Calculated properties

formula	symmetry	functional	result
K2LiCrCl6	P-3m1	r2SCAN+U+rVV10	Θ_CW -11 K
K8Cr4UO24N2	P-1, no. 2	r²SCAN	closest N–O contact distance 1.25 Å; closest Cr–O contact distance 1.61 Å; closest U–O contact distance 1.81 Å; closest K–O contact distance 2.67 Å
Ag5InSn	P4/mmm	r²SCAN	orbital-resolved DOS at E_F for Ag 4d (eV⁻¹ per Ag atom) 0.062; orbital-resolved DOS at E_F for In 5s (eV⁻¹ per In atom) 0.11; orbital-resolved DOS at E_F for In 5p (eV⁻¹ per In atom) 0.65; orbital-resolved DOS at E_F for Sn 5s (eV⁻¹ per Sn atom) 0.066; orbital-resolved DOS at E_F for Sn 5p (eV⁻¹ per Sn atom) 0.70
CuNiCo2	R-3m, no. 166	r²SCAN	Co magnetic moment 1.96 μB; Ni magnetic moment 0.74 μB
NpNiTbO6	P-31c, no. 163	r2SCAN+U	total magnetic moment μ_tot excluding 4f electrons 0.00 μB per formula unit
AcLiOS	P4/nmm, no. 129	r²SCAN	in-plane (ab) electron effective mass 0.45 mₑ; c-axis electron effective mass 0.98 mₑ
GaPdV6	Pm-3, no. 200	r²SCAN	formation enthalpy -0.2 eV per atom
Ga4MgCa5	P4/mmm, no. 123	r²SCAN	mean Bader atomic volume of calcium 15.5 Å3; mean Bader atomic volume of magnesium 38.3 Å3; mean Bader atomic volume of gallium 35.0 Å3